| formula | symmetry | method | spectral width of the hyperbolic regime [eV] | mean imaginary part of the interband dielectric function from 800 to 2500 nm |
|---|---|---|---|---|
| CaPd3Ga5 | Cmcm | DFT (r2SCAN) | 0.00 | 47 |
| Nb2Ge | I4/mcm, #140 | DFT (r2SCAN) | 0.00 | 40 |
| Mg15Hf | P-6m2, #187 | DFT (r2SCAN) | 0.00 | 82 |
| Ba4Pd3Zn | Pmm2, #25 | DFT (r2SCAN) | 0.00 | 20 |
| TbRh3B2 | P6/mmm | DFT (r2SCAN) | 0.00 | 32 |
| Y3IrAu2Zn3 | P-62m, #189 | DFT (r2SCAN) | 0.00 | 42 |
| Nb5Pt4Cu | P4/mmm, #123 | DFT (r2SCAN) | 0.00 | 40 |
| Ca4Ag3In | R-3m | DFT (r2SCAN) | 0.00 | 48 |
| Sc2CoSi3 | Cm, #8 | DFT (r2SCAN) | 0.00 | 40 |
| Sc3Mg2Pd3 | P63/mcm, #193 | DFT (r2SCAN) | 0.00 | 50 |
| LaZnGa2 | Cmcm, #63 | DFT (r2SCAN) | 0.00 | 36 |
| Zr2Ti | Pnma, #62 | DFT (r2SCAN) | 0.00 | 56 |